We ran HSE on a disordered solid solution of SrNb0.5V0.5O3 in Pm-3m and found that its theoretical E_gap is 1.3 eV.
As measured, Fe (γ, Fm-3m) has a work function of 4.31 eV (thermionic). We ran r²SCAN on the (111) surface of fcc Fe in Fm-3m (ending in Fe over Fe) and found that its E_vac − EF is 4.8 eV.
We ran r2SCAN+U on FeB4O7(10-1) surface in P2_1/m (outermost layer O, subsurface B) and found that its site-projected magnetic moment of the outermost Fe atoms is 3.40 Bohr magnetons.
We ran r2SCAN+rVV10 on β-cesium tin iodide(110) surface (outermost layer half a plane of Sn2I2, subsurface I) and found that its surface formation energy is 0.2 J m-2.
We ran r²SCAN on antiperovskite PtFe3N and found that its on-site magnetic moment m_Fe is 2.66 Bohr magnetons, its on-site magnetic moment m_Pt is 0.43 Bohr magnetons and its on-site magnetic moment m_N is 0.04 Bohr magnetons.
We ran r²SCAN on the (201) surface of La2Ni2In in P4/mbm (ending in Ni over La) and found that its surface formation energy is 0.9 J m-2.
We ran r²SCAN on monoclinic ruthenium tetraphosphide(001) surface (outermost layer P, subsurface Ru, from the bulk band edges) and found that its EA is 4.5 eV.
We ran r²SCAN on CuAl2-type In2Ag(101) surface (outermost layer In, subsurface Ag) and found that its directionally averaged tensile surface stress is 1.1 N/m.
When MnNaF4(10-1) surface in P2_1/c (outermost layer F, subsurface F and NaMn, from the bulk band edges) is calculated with r2SCAN+U, the ionization potential (IP) is 7.6 eV.
When N on the S site (N_S) in RhSbS3 in Pnma (site 4c at 0.3 0.25 0.21) is calculated with r2SCAN with HSE06 band edges, the number of unpaired electrons (q = 0) is 1 and the number of unpaired electrons (q = -1) is 0.00.
When antisite Al on the S sublattice (Al_S) in chalcopyrite copper aluminum disulfide in I-42d is calculated with r2SCAN with HSE06 band edges, the (+2/+1) defect level above the top of the valence band is 0.55 eV, the (+2/+1) defect level below the bottom of the conduction band is 2.61 eV, the (+1/0) defect level above the top of the valence band is 1.49 eV, the (+1/0) defect level below the bottom of the conduction band is 1.67 eV, the (0/−1) defect level above the top of the valence band is 2.36 eV and the (0/−1) defect level below the bottom of the conduction band is 0.80 eV.
When the (10-1) facet of tokyoite (Ba2MnV2O9H) (outermost layer BaO2, subsurface 2 V) is calculated with r2SCAN+U, the site-projected magnetic moment of the outermost Mn atoms is 3.33 Bohr magnetons.
When tellurium trioxide(010) surface in Pnna (outermost layer half a plane of O, subsurface O and Te, from the bulk band edges) is calculated with HSE, the EA is 7.2 eV.
We ran r²SCAN on the (10-10) surface of hexagonal MnPtGa in P63/mmc (ending in 2 Mn over PtGa) and found that its E_vac − EF is 3.8 eV.
We ran r2SCAN with HSE06 band edges on a Cd vacancy defect (v_Cd) in cadmium germanium phosphide chalcopyrite and found that its number of unpaired electrons (q = +2) is 0.00, its number of unpaired electrons (q = +1) is 1, its number of unpaired electrons (q = 0) is 0.00 and its number of unpaired electrons (q = -2) is 0.00.
When chromium dinitride(10-10) surface in P6_3/mmc (outermost layer Cr, subsurface 4 N, from the bulk band edges) is calculated with HSE, the ionization potential (IP) is 4.2 eV.
When P on N's site in Zn(N3)2 in P21/c (site 4e at 0.41 0.57 0.82) is calculated with r2SCAN+rVV10 with HSE06 band edges, the number of unpaired electrons (q = +1) is 1, the number of unpaired electrons (q = 0) is 0.00, the number of unpaired electrons (q = -1) is 1 and the number of unpaired electrons (q = -2) is 0.00.
When the complex formed by Al on the Si site and Al on the Si site (Al_Si–Al_Si) in zircon-type ZrSiO4 is calculated with HSE (remark: Al_Si–Al_Si(+2) can rearrange into a lower defect; the host may rearrange around Al_Si–Al_Si(+2); shallow levels aren't counted), the maximum stable defect charge q is 2 e.
When Os4CeB4(001) surface in P4_2/n (outermost layer Os2B2, subsurface Ce) is calculated with r²SCAN, the surface formation energy is 3.1 J m-2.
We ran r²SCAN on the (001) surface of Mg2In3Sn3 in Pmmm (ending in MgIn over InSn) and found that its E_vac − EF is 3.9 eV.
When UPt3Rb2S6(010) surface in Fmmm (outermost layer half a plane of Rb, subsurface Rb) is calculated with r²SCAN, the directionally averaged tensile surface stress is -0.1 N/m.
When B migration by the interstitial mechanism in BeO (wurtzite, charge -1) is calculated with RPA+ on r2SCAN's orbitals (remark: this method missed its lab check), the diffusion barrier in the (0 0 1) plane is 1.05 eV.
We ran r²SCAN on half-Heusler PtTiGe(111) surface (outermost layer Ge, subsurface Pt and, on the other side, outermost layer Ti, subsurface Pt) and found that its mean surface energy γ is 1.77 J m-2, its energy of the lowest unoccupied surface state below the CBM is 0.40 eV and its mean tensile surface stress averaged over in-plane directions is -0.4 N/m.
We ran HSE on W on the Nb site (W_Nb) in NbAlBaO5 in C2/c and found that its (+1/0) defect level above the top of the valence band is 3.53 eV, its (+1/0) defect level below the bottom of the conduction band is 0.95 eV, its (0/−1) defect level above the top of the valence band is 3.98 eV and its (0/−1) defect level below the bottom of the conduction band is 0.50 eV.